formula	space group	case	method	remark	result	experimental value
Al4AsP3	P-4m2	-	PBEsol	-	orientationally averaged effective hole mass (harmonic average) 0.330 m0; arithmetic mean of the Voigt and Reuss shear moduli 44.15 GPa; Hill-averaged Young's modulus 112.5 GPa; elastic stiffness coefficient c11 151.1 GPa; elastic stiffness coefficient c12 35.44 GPa	-
zinc-blende InP	F-43m	-1.5% biaxial strain parallel to (001)	LDA	-	orientationally averaged effective hole mass (harmonic average) 0.093 m0	unstrained InP (sphalerite, F-43m): hole mass 0.4 m_e
2H-SnS2	P-3m1	-1.5% biaxial strain parallel to (0001)	LDA	-	orientationally averaged effective hole mass (harmonic average) 0.757 m0; E(ε) − E(0) 4.917 meV per atom; mean in-plane stress σ_∥ (positive = tensile) -2.498 GPa	-
KTaO3	Pm-3m	-2.4% biaxial strain parallel to (001)	PBEsol	doubtful	orientationally averaged effective hole mass (harmonic average) 1.407 m0	-
villiaumite (NaF)	-	-	PBE	doubtful	orientationally averaged effective hole mass (harmonic average) 2.493 m0	-
InGa3P4	P-4m2	-	rSCAN	-	orientationally averaged effective hole mass (harmonic average) 0.233 m0	-
La2O2Se	P-3m1	-	LDA	-	orientationally averaged effective hole mass (harmonic average) 0.859 m0	-
InAlP2	P3m1	-4.5% biaxial strain in the (0001) plane	SCAN	-	orientationally averaged effective hole mass (harmonic average) 0.331 m0; E(ε) − E(0) 54.23 meV per atom; mean in-plane stress σ_∥ (positive = tensile) -8.802 GPa	-